Calculated properties

According to HSE06, Mn on Ga's site in wurtzite GaN in P63mc (charge +2, spin 1, about C3v symmetry, nucleus: Ga with 4 N at 1.93 to 2.04 Å, 3.21 Å from the atom with the most spin, mean of 3 alike) (remark: the isotropic part lacks core polarization) has an isotropic ⁶⁹Ga hyperfine coupling a of 21.7 MHz and an axial ⁶⁹Ga hyperfine coupling b (A∥ = a + 2b) of 1.72 MHz.